{"compound": "N at the O site near the SiO2-on-GaN polar-face interfaces", "system": "amorphous SiO2 on GaN(0001) (Ga face), interface no. 1, 2.3 Å from the interface into the SiO2, site with 2 Si nearest neighbours", "method": "DFT-HSE06", "remark": "one site in one model", "net magnetic moment (spin only) in charge state 0 [μB]": 1, "distance from the N atom to its nearest bonded neighbor, Si, in the 0 charge state [Å]": 1.730, "IAO partial charge on N (charge state 0) [e]": -0.81, "largest atomic Hirshfeld spin population, on N, charge state 0 [μB]": 0.76}